At the RPBE level, diffusion of the interstitial H along the Σ11 (113)[1-10] symmetric tilt grain boundary in fluorite NiSi2 (remark: not checked against measurements) shows a segregation energy from the same defect in bulk NiSi2 (negative if bound) of -1.11 eV.